First-principles data

With HSE06 hybrid DFT, we obtain for Nb5V [C2/m] a calculated bandgap energy of 0.0 eV.